Simulation summary

Crystal	Functional	CO binding energy [kJ mol⁻¹]	CO$_{2}$ binding energy [kJ mol⁻¹]	Mass per unit volume [g/cm^3]	Diameter of the largest sphere that can pass through the pores [angstrom]
Ag-exchanged B-LAU zeolite with 4 Ge	r2SCAN-D4	27.7	45.2	2.79	2.6